DFT results

Calculations on a neutral Si vacancy (site 8 of 9) in Si3C [P3m1] (36-atom cell) with PBE yield a density of states within about 0.4 eV of the Fermi level of 0.172 states/eV per atom.
With PBEsol, we obtain for a neutral Ni-on-Al antisite in RuNiAl2 [P4/mmm] (32-atom cell) a density of states within about 0.4 eV of the Fermi level of 0.462 states/eV per atom.
With revTPSS, we obtain for Ge-I a density of states within about 0.4 eV of the Fermi level of 0.037 states/eV per atom.
Calculations on InGa3N2As2 [Pm] with PBE yield a density of states within about 0.4 eV of the Fermi level of 0.072 states/eV per atom and an energy of mixing from In2NAs and Ga2NAs in the Pmn21 structure of -31.47 meV/atom.
Calculations on TiNbCo4 [F-43m] with RPBE yield a density of states within about 0.4 eV of the Fermi level of 1.440 states/eV per atom, a spin polarisation near the Fermi level of -11.18 % and a largest spin moment on one atom of 0.401 μB.
Calculations on a Sc_Si⁰ center in Sc4Ir7Si6 (scandium iridium silicide) [Im-3m] (34-site supercell) with r²SCAN yield a density of states within about 0.4 eV of the Fermi level of 0.406 states/eV per atom.
Calculations on a Pt_Ni center (next to 2 Au, 6 In and 2 Ni) in intermetallic NiAuIn2 [C2/m] (Pt doping level: 16.7%) with r²SCAN yield a density of states within about 0.4 eV of the Fermi level of 0.379 states/eV per atom.
Calculations on a Cl_B center in AlMoB MAB phase (1/10 substitution) with LDA yield a density of states within about 0.4 eV of the Fermi level of 0.272 states/eV per atom.